* Cd8Zn3AuTe12 [P1]: r²SCAN+rVV10 net magnetic moment μ 0.00 Bohr magnetons per atom
* Ti53CdC27N27 [P1]: r2SCAN net magnetic moment μ 0.00 Bohr magnetons per atom